* adsorbed F atom on Ir(111): RPBE//rev-vdW-DF2 (remark: the same calculation in rev-vdW-DF2 missed its lab check on binding energies) adsorption Gibbs free energy ΔG_ads(T, p) at T = 200 °C and p = 10 Pa, harmonic approximation -2.19 eV, adsorption Gibbs free energy ΔG_ads(T, p) at T = 300 °C and p = 10 Pa, harmonic approximation -1.99 eV, adsorption Gibbs free energy ΔG_ads(T, p) at T = 400 °C and p = 10 Pa, harmonic approximation -1.79 eV
* amorphous In-Zn oxide (In:Zn = 1:2), O atom (bonded to 2 In and 2 Zn; 2.95 Å from the defect) at interstitial H (charge -1; as a hydroxyl; nearest metals Zn at 2.4 Å, In at 2.4 Å, In at 2.8 Å, Zn at 3.0 Å and In at 3.0 Å): DFT (r2SCAN) (remark: such values missed their lab check; a learned potential made the glass; it may ionize in a larger cell; metals trap two of the electrons, and in HSE06 such forms are almost never as stable as charge +1; the sign means little, as η is near 1) ¹⁷O quadrupolar coupling constant C_Q 1.18 MHz, EFG asymmetry parameter η 0.94
* IrCl2Br → IrClBr + Cl (gas phase): PBE0-D3(BJ)//ωB97X-D3(BJ) (remark: not checked against measurements) dissociation energy at 0 K 2.63 eV
* lone chromium atom on a free-standing one-layer 1H-MoSe2 membrane with one missing Se atom in the top face: HSE06+rVV10 on r²SCAN+rVV10 geometries (remark: not checked against measurements; assumes that the spin changes freely) penetration barrier from above, relative to the landing site 3.54 eV, penetration barrier from below, relative to the landing site 2.19 eV
* ordered In0.125Al0.875N (Cm), P interstitial (P_i), alloy with ordered site occupancies: hybrid DFT (HSE06) (remark: a lower state may be missing; this method missed its lab check) lowest value of q among the stable charge states -1 e
* SiIOH adsorbed on the Si-terminated (112) surface of tetragonal WSi2: rev-vdW-DF2 adsorbate net charge from Bader charge analysis -0.02 e, adsorbate-induced work function change, one adsorbate per 1.24 nm² -0.11 eV, wavenumber of the stiffest harmonic adsorbate mode 3693 cm⁻¹
* interstitial B at the Σ3 (111)[1-10] symmetric tilt grain boundary in bcc W, one B atom per 0.17 nm² of boundary, pulled along its normal at 0 K with the lateral lattice held, 30-site bicrystal 4.5 Å across at its narrowest with boundaries 14 Å apart, strain counted from the clean bicrystal's length, tension positive: DFT (r2SCAN) normal stress at 18% strain 41.5 GPa, normal stress at 21% strain 44.0 GPa, normal stress at 22.5% strain 44.8 GPa
* dissociative (e,2e) ionization of gas-phase AlCl2(OH) to OH⁺ and neutral AlCl2: ωB97M-V//ωB97X-D3(BJ) (remark: not checked against measurements) thermodynamic threshold energy at 0 K 18.43 eV
* β-Si3N4 (P63/m), Ge on Si's site next to P on Si's site, charge -1: DFT (r2SCAN) (remark: such values missed their lab check) initial-state chemical shift of the nitrogen 1s binding energy for one atom 0.9 Å from the centre of the defect, referenced to the perfect lattice -0.05 eV, initial-state chemical shift of the nitrogen 1s binding energy for one atom 1.9 Å from the centre of the defect, referenced to the perfect lattice -0.12 eV, initial-state N 1s core-level binding-energy shift relative to the perfect crystal (single atom 2.5 Å from the defect center, lower value of the 2 inequivalent sites at that distance) -2.88 eV, N 1s BE(defective) − BE(pristine), initial state only, single atom, higher-valued of 2 kinds of site at 2.5 Å from the defect centre -0.27 eV, initial-state chemical shift of the nitrogen 1s binding energy for one atom 2.6 Å from the centre of the defect, referenced to the perfect lattice -0.35 eV, initial-state E_B(defective) − E_B(pristine) for Si 2p, averaged over 2 atoms 2.6 Å from the defect center -0.44 eV
* H-passivated Ge(100)-2×1 with each dimer atom bonded to one H, reaction Ge-H* + GeH4 → Ge-GeH3* + H2, slab cell with a surface area of 1.28 nm²: r²SCAN+rVV10 (remark: other bonds change too) length of the new Ge-Ge bond in the product 2.42 Å
* Rh (Fm-3m), V_Rh-mediated Al_Rh diffusion, path: the lowest for long-range travel: RPBE (remark: a rival form or path lies close; the same calculation in PBEsol missed its lab check) ΔV_m (> 0 if the migration barrier rises under compression) 2.3 Å^3, dE_m/dε for in-plane biaxial strain, (111) plane (ε > 0 in tension, min. over orientations) -70 meV/%, dE_m/dε for in-plane biaxial strain, (111) plane (ε > 0 in tension, max. over orientations) -31 meV/%, min. dE_m/dε over orientations (uniaxial stress ∥ [100], tensile ε > 0) -95 meV/%, (∂E_m/∂ε)_max over orientations, uniaxial stress along [100], tension positive 27 meV/%
* hydroxylated m-ZrO2(-111) with 4.5 bridging OH/nm², reaction O-H* + MoO2Cl2 → O-MoO2Cl* + HCl at a full inhibitor layer of acetylacetone (enol) (bound by Hacac + OH* → C5H7O2* + H2O; 3.0 per nm²), slab cell with a surface area of 1.33 nm²: rev-vdW-DF2//r²SCAN+rVV10 (remark: not checked against measurements) energy of the transition state with respect to the separated reactants 0.62 eV, E_a from the adsorbed state 1.08 eV, ΔE‡ shift of the TS level by the inhibitor (inhibited − uninhibited, best site on each) 2.33 eV, reaction energy from the separated reactants to the adsorbed products -0.28 eV, ΔE_r for non-interacting reactants going to non-interacting products 0.18 eV
* GaN (wurtzite), Gd content 33.3% of cation sites, zero stress, one Ga32Gd16N48 special quasirandom structure (SQS), single-domain: r²SCAN+rVV10 clamped-ion e33 -0.87 C/m², piezoelectric tensor component e33, internal-displacement contribution 2.46 C/m², clamped-ion elastic modulus C33 335 GPa
* wurtzite ZnO (P63mc), Cr on Zn's site, charge +2, spin 1, about C3v symmetry, nucleus: O with 4 Zn at 1.94 to 1.99 Å, 3.77 Å from the atom with the most spin, mean of 3 alike: DD-PBE0 on HSE06 geometries isotropic hyperfine interaction with the oxygen-17 nucleus -0.31 MHz, uniaxial hyperfine constant b of the oxygen-17 nucleus (A∥ = a + 2b) -0.19 MHz, quadrupolar coupling constant χ of oxygen-17 0.37 MHz, spin density integrated over the atom's Voronoi cell 0.000 electrons
* bimolecular gas-phase addition step NH3 + CrO2Cl2 → CrO(NH2)(OH)Cl2: PW6B95-D3(BJ)//ωB97X-D3(BJ) (remark: not checked against measurements; a species has a lower, rearranged form) ΔH_r(T = 298 K) 80.8 kJ/mol
* fluorinated beta-Ga2O3(010), 11.6 F/nm², reaction Ga* + 3 F* + 2 HCOOH(g) → Ga vacancy + GaF(HCOO)2(g) + 2 HF(g) at a top Ga atom (originally bonded to 3 F and 2 O), A = 1.37 nm² per surface cell: RPBE//r²SCAN+rVV10 (remark: r2SCAN+rVV10 missed its lab check on which materials etch; the surface is metastable, as it has a lower form) net reaction energy per atom removed 1.99 eV